Computed values

Within DFT-r2SCAN, the rhombohedral BaF₆Pb(112̄0) surface (No. 148) is found to have a γ_surf of 0.3 J/m2. monoclinic AlN₂OP (No. 12) (temperature: 300, grain: 20, mass of: Al, mass: 39.5) was studied in Boltzmann equation in PET-MAD, on a structure that the potential relaxed and DFT didn't, with Al's mass set to 39.5, where its orientationally averaged lattice thermal conductivity κ_lat with boundary scattering in 20 nm grains and one element's mass modified (ML potential, BTE, T = 300 K) equals 12.77 W/(m K). orthorhombic As₂S₂Te (No. 34) was studied in HISS, where its band gap calculated with HISS equals 2.13 eV and its calculated HISS minimum direct gap minus fundamental gap equals 0.00 eV. orthorhombic CuHoO₃ (No. 62) (temperature: 300) was studied in DFT-HSE06, where its BTE-calculated κ_latt in the direction of easiest heat flow at 300 K (DFT-HSE06) equals 11.43 W/(m K), its mean phonon thermal conductivity κph at 300 K for isotopically pure material (Boltzmann transport, HSE06) equals 7.87 W/(m K), its proportion of heat-carrying phonon scattering due to 4-phonon interactions at 300 K (Peierls-Boltzmann equation, HSE06 hybrid functional) equals 4.9 %, its mean free path above which phonons carry half of the heat at 300 K (Boltzmann transport, HSE06) equals 33.1 nm, its BTE-calculated a-axis lattice thermal conductivity κL at T = 300 K at the HSE06 level equals 5.20 W/(m K) and its κL along b at 300 K (BTE, HSE06) equals 11.43 W/(m K). the rhombohedral NW₃(202̄5) surface (No. 167) was studied in DFT-r2SCAN, where its work function equals 4.4 eV. the monoclinic AlCsS₂(110) surface (No. 15) was studied in DFT-r2SCAN, where its γ_surf equals 0.1 J/m2. Within Meep, on r2SCAN, WGaSi (P4/nmm) is found to have an extinction ratio of the wire grid at 365 nm of 40.1 dB and a wire-grid polarizer transmittance at 365 nm of 61 %. CaAl2Si2-type As₂BaMg₂ (temperature: 300, bands: hse06, carriers: holes, doping: 19) was studied in r2SCAN's bands fitted to HSE06's (with spin-orbit coupling), where its energy gap Eg of the band structure used, at the HSE06+SOC level equals 1.57 eV. Within HSE06 with spin-orbit coupling, orthorhombic AlHgSbTe (No. 25) is found to have an energy gap Eg from the HSE06 hybrid functional with spin–orbit interaction of 0.23 eV, a HSE06 spin-splitting energy ΔE at the VBM of 67 meV, a linear-in-k spin-splitting parameter of the valence band edge from HSE06 of 3.24 eV Å, a Rashba contribution to the spin texture at the valence band edge (HSE06) of 74 %, a uniaxial share of the spin texture around the valence band maximum, calculated with HSE06 of 94 % and an overall proportion of VBM spin polarization along one axis from HSE06 of 90 %. ZnGa2GeN4 (I-42m) (temperature: 300, mass of: N, mass: 10.0) was studied in Boltzmann equation in the hybrid HSE06, with N's mass set to 10, where its ⟨κl⟩ (300 K, BTE, HSE06, one element assigned a different mass) equals 103.06 W/(m K), its largest principal value of the HSE06 BTE lattice thermal conductivity tensor at 300 K after mass substitution on one element equals 106.74 W/(m K), its smallest eigenvalue of κ_lat (HSE06, phonon BTE, T = 300 K, one element's mass altered) equals 101.22 W/(m K), its lattice thermal conductivity anisotropy ratio κ_max/κ_min at 300 K (BTE, HSE06, one element's mass changed) equals 1.05, its average isotopically pure lattice thermal conductivity at 300 K (BTE, HSE06, atomic mass of one element changed) equals 124.11 W/(m K) and its average fractional linewidth Γ/ω at T = 300 K from the HSE06 phonon BTE with a fictitious mass for one atomic species equals 0.26 %. Within DFT-r2SCAN, Ag2InAlO4 (P-3m1) is found to have a mean atomic volume of 13 A^3/atom. the hexagonal LiN₂W(101̄5) surface (No. 194) was studied in DFT-r2SCAN, where its work function equals 4.3 eV.